Calculated properties

According to r2SCAN meta-GGA, Zn2AuMg8 [#71] has a Vzz at the Au nucleus of -8.63 ×10²¹ V/m², an EFG asymmetry parameter η at the Au site of 0.25, a magnitude of the Au quadrupole coupling constant of 114 MHz and a highest-frequency Au NQR line of 57.7 MHz. At the r2SCAN meta-GGA level, PtPd3Ca2 [#166] shows a Vzz at the Pt nucleus of -24.4 ×10²¹ V/m² and an EFG asymmetry parameter η at the Pt site of 0.00. At the r²SCAN+rVV10 level, HgIn2ZrBr6 [R3] shows a Vzz at the Hg nucleus of -4.03 ×10²¹ V/m², an EFG asymmetry parameter η at the Hg site of 0.00, a magnitude of the Hg quadrupole coupling constant of 37.7 MHz and a highest-frequency Hg NQR line of 18.9 MHz. According to HSE06 hybrid DFT, the vacancy-Mg pair (VAl–MgAl) in rhombohedral lanthanum aluminate [#167] (remark: a level of Mg_Al–v_Al may be missing) has a binding energy (Fermi level in the middle of the gap, positive if bound) of -0.56 eV and a binding energy (Fermi level at the conduction band minimum, positive if bound) of -0.56 eV. According to r2SCAN meta-GGA, the 193Ir Mössbauer spectrum of In3CuIr2La3 [#189] has a quadrupole splitting ΔEQ of Ir of 4.72 mm/s, a Vzz at the Ir nucleus of 30.6 ×10²¹ V/m² and an EFG asymmetry parameter η at the Ir site of 0.00. At the r²SCAN+rVV10 with HSE06 band edges level, the rhombohedral ZnGeO3(0001)/rhombohedral Bi2Te3(0001) heterojunction shows a valence band offset ΔEv (positive if lower in Bi2Te3) of -2.02 eV and a conduction band offset ΔEc (positive if lower in Bi2Te3) of 2.34 eV. At the r2SCAN meta-GGA level, Ga3PtScY2Ge2 [#38] shows a Vzz at the Pt nucleus of 5.32 ×10²¹ V/m² and an EFG asymmetry parameter η at the Pt site of 0.34. At the r²SCAN with spin–orbit coupling level, Ir3FeCa2Si4 [#115] shows a m_orb(Fe) for M ∥ b of 0.081 Bohr magnetons. At the r²SCAN+D3 level, As0.13Sb0.1Se0.77 glass (remark: a learned potential made the glass; the network and its density may be an artifact of the potential) shows an energy of formation (E_form) of -0.008 eV per atom. According to r²SCAN with spin–orbit coupling, Co2ZrY2 [#127] has an anisotropy constant K of 0.27 MJ/m³ and a magnetocrystalline energy of 0.086 meV per magnetic atom. According to r²SCAN with spin–orbit coupling, Ga2Ni9Mn [#123] has a local orbital moment on Mn for spin quantisation along the c axis of 0.013 Bohr magnetons and an orbital moment per Mn atom (M ∥ a) of 0.014 Bohr magnetons. At the r²SCAN with spin–orbit coupling level, PbSr2 [#62] (remark: The undoped crystal's own electrons and holes change the coefficient by 10 μV/K or more up to 10¹⁹ per cm³ at 600 K and up to 10²⁰ at 900 K, and the second set's often at heavier doping and lower temperature too. Those values, of which some even have their sign reversed, hang on the gap, and on giving electrons and holes the same relaxation time. r2SCAN usually makes a gap too narrow. HSE06 gives these bands a gap of 0.12 eV) shows an a-axis Seebeck coefficient αa (undoped, T = 900 K) of -13 μV/K. At the r²SCAN with spin–orbit coupling level, Mn3ScC [#221] shows a magnetocrystalline energy of -0.097 meV per magnetic atom. At the r²SCAN+rVV10 with HSE06 band edges level, Pnma Sb2Se3(101) on I4/mmm Bi2O2Se(103) shows a conduction band offset ΔEc (positive if lower in Bi2O2Se) of 0.69 eV. At the r2SCAN meta-GGA level, the 193Ir Mössbauer spectrum of In6IrSr [#123] shows a quadrupole splitting ΔEQ of Ir of -0.05 mm/s, a Vzz at the Ir nucleus of -0.35 ×10²¹ V/m² and an EFG asymmetry parameter η at the Ir site of 0.00. According to r²SCAN with spin–orbit coupling, FeK2F5 [#12] has an anisotropy constant K of 0.0053 MJ/m³ and a magnetocrystalline energy of 0.0039 meV per magnetic atom. At the r2SCAN meta-GGA level, CeIr3B2 [P6/mmm] shows a Vzz at the Ir nucleus of 7.22 ×10²¹ V/m², an EFG asymmetry parameter η at the Ir site of 0.85, a magnitude of the Ir quadrupole coupling constant of 143 MHz, a highest-frequency Ir NQR line of 79.3 MHz and a Vzz at the B nucleus of -0.08 ×10²¹ V/m². At the r2SCAN meta-GGA level, SrTi4As6O24 [#148] (300 K) shows a frequency at which the normalised accumulated lattice thermal conductivity reaches 50% of 67 1/cm and a frequency at which the normalised accumulated lattice thermal conductivity reaches 90% of 282 1/cm. According to r2SCAN meta-GGA, the 193Ir Mössbauer spectrum of γ-Zn11Ir2 has a quadrupole splitting ΔEQ of Ir of -0.68 mm/s, a Vzz at the Ir nucleus of -4.40 ×10²¹ V/m² and an EFG asymmetry parameter η at the Ir site of 0.00. According to r2SCAN meta-GGA, AlW3V2 [#12] has an energy above hull (E_hull) of 100 meV per atom. At the r²SCAN+rVV10 level, tetragonal SrAu2O4(100) covered by 6H SiC(0001)B shows an ideal work of separation of 3.23 J m-2 and a minimum interfacial distance of 1.58 Å. At the HSE06 hybrid DFT level, Sr4AsSe2 [#63] shows a calculated minimum direct band gap of 0.64 eV. According to r²SCAN+rVV10, Bi2NdRb3Se6 [#12] (remark: 4f levels left out) has a calculated electronic band gap Eg with SOC included of 1.69 eV and a calculated SOC-corrected minimum direct gap of 1.74 eV. According to r2SCAN meta-GGA, Ga2PtMg3Y3 [#189] has a Vzz at the Pt nucleus of 3.50 ×10²¹ V/m² and an EFG asymmetry parameter η at the Pt site of 0.00.